DFT results

Task: estimate the r2SCAN + SOC result for orthorhombic K3OsN3 [Cmcm].
Answer: spin-splitting energy ΔE (VB) 0.00 meV, spin-splitting parameter α of the valence band 0.00 eV Å, spin-orbit-induced spin splitting in the conduction band 0.00 meV and spin-splitting parameter α of the conduction band 0.00 eV Å

Task: estimate the r2SCAN+U result for cubic Sr2NiFeO6 [Fm-3m].
Answer: σ_abs/V for a small spherical nanoparticle in water at λ = 400–700 nm 20 μm²/μm³ and σ_abs/V for a small spherical nanoparticle in water at λ = 700–1350 nm 19 μm²/μm³